{"compound": "Hf4Al3", "space_group": "P6/mmm", "method": "TM", "average volume per atom [Å³/atom]": 19}
{"compound": "HfTiGe2", "space_group": "R-3m", "method": "optB88-vdW", "average volume per atom [Å³/atom]": 19}
{"compound": "Ti2VMo2", "space_group": "R-3m", "method": "HSE06", "computed band gap [eV]": 0.0}
{"compound": "HfZrSn", "space_group": "I4mm", "method": "r2SCAN", "phonon-limited in-plane resistivity ρ_ab at room temperature [μΩ-cm]": 60.97, "ρ_c (phonon-limited, 300 K) [μΩ-cm]": 28.90, "electron-phonon coupling strength λ": 0.251, "electronic MFP λ_e (T = 300 K) [nm]": 9.570}
{"compound": "MgZnSe2", "space_group": "R3m", "system": "at 3 GPa", "method": "r2SCAN", "mean phonon thermal conductivity κ_ph at a temperature of 300 K [W/(m·K)]": 14.06, "lattice thermal conductivity perpendicular to the c axis at room temperature [W/(m·K)]": 14.60, "phonon thermal conductivity along the c-axis at room temperature [W/(m·K)]": 12.96, "average lattice thermal conductivity of the isotopically pure crystal at room temperature [W/(m·K)]": 14.84}
{"compound": "Ga5N4Sb", "space_group": "R3m", "method": "PBEsol", "softest optical mode frequency at q = 0 (negative if unstable) [cm⁻¹]": 30.85}
{"compound": "Cu2CdSiSSe3", "space_group": "Cm", "system": "+1.6% uniaxial strain parallel to [100]", "method": "PBEsol", "remark": "without LO-TO splitting", "highest Γ-point phonon frequency [cm⁻¹]": 450}
{"compound": "ikunolite (Bi4S3)", "space_group": "R-3m", "method": "PET-OMAD-S (machine-learned potential)", "remark": "without LO-TO splitting", "highest Γ-point phonon frequency [cm⁻¹]": 223}
{"compound": "NbPd6Ga", "space_group": "P4/mmm", "method": "BEEF-vdW", "D(E) averaged from about 0.2 eV below to about 0.2 eV above E_F [states/eV per atom]": 0.311}
{"compound": "LiNbO3-type zinc tin trioxide", "space_group": "R3c", "system": "+3% uniaxial strain parallel to [1-100]", "method": "PBEsol", "softest optical mode frequency at q = 0 (negative if unstable) [cm⁻¹]": 106.2}
{"compound": "ThCr2Si2-type LaNi2As2", "system": "biaxially strained by +0.75% in the (001) plane", "method": "PBEsol", "D(E) averaged from about 0.2 eV below to about 0.2 eV above E_F [states/eV per atom]": 0.412, "strain energy per atom [meV atom⁻¹]": 0.991, "avg. in-plane stress (+ = tension) [GPa]": 1.277}
{"compound": "BaSrW2O8", "space_group": "I-4", "method": "HSE06", "CBM effective mass [mₑ]": 1.82}
{"compound": "Nb2FeZn3", "space_group": "R-3m", "method": "MACE-MPA-0 (machine-learned potential)", "bulk modulus B_0 [GPa]": 141}
{"compound": "MgCd2SeSTe", "space_group": "Cm", "system": "+3% biaxial strain in the (001) plane", "method": "PET-OMat-S+D3(BJ) (machine-learned potential)", "strain energy per atom [meV atom⁻¹]": 8.036, "avg. in-plane stress (+ = tension) [GPa]": 1.517}
{"compound": "Cd3Zn2Se3STe", "space_group": "Cm", "system": "+2% uniaxial strain along [010], other dimensions held", "method": "PBEsol", "softest optical mode frequency at q = 0 (negative if unstable) [cm⁻¹]": 33.41}
{"compound": "SrVNiAs2", "space_group": "I-4m2", "method": "PBEsol+U", "D(E) averaged from about 0.2 eV below to about 0.2 eV above E_F [states/eV per atom]": 0.493, "spin polarisation of the electronic states near the Fermi level [%]": 62.80, "highest spin magnetic moment among all atomic sites [Bohr magnetons]": 1.094}
{"compound": "Y3NiAl5", "space_group": "P-62m", "method": "r²SCAN-L", "E_form [eV per atom]": -0.6}
{"compound": "AlIn3NP3", "space_group": "Cm", "system": "+3.6% shear strain between [100] and [010]", "method": "PET-MAD-S 1.6 (machine-learned potential)", "softest optical mode frequency at q = 0 (negative if unstable) [cm⁻¹]": 59.74}
{"compound": "Ni3GaSi2", "space_group": "P6/mmm", "method": "MACE-MPA-0 (machine-learned potential)", "E_form [eV per atom]": -0.5}
{"compound": "LHO (La2Hf2O7)", "space_group": "C2/m", "method": "OFR2", "remark": "doubtful", "hole conductivity effective mass (directional harmonic mean) [mₑ]": 1.814}
{"compound": "titanium disulphide (TiS2)", "space_group": "P42/mnm", "system": "at 6 GPa", "method": "HISS", "remark": "doubtful", "computed band gap [eV]": 0.5, "experiment": "TiS2 (1T, P-3m1) at ambient pressure: band gap 0.17 eV"}
{"compound": "HgPb2Sn2Te5", "space_group": "Imm2", "method": "PBEsol", "E_form [eV per atom]": -0.3}
{"compound": "CaTlSeBr", "space_group": "R3m", "method": "r2SCAN", "CBM effective mass [mₑ]": 1.16}
{"compound": "Y3Sc2InN6", "space_group": "C2/m", "system": "+2.4% uniaxial strain parallel to [010]", "method": "r2SCAN", "largest Sc–ligand distance in the first coordination shell [angstrom]": 2.438, "⟨ε_⊥⟩ [%]": -0.522}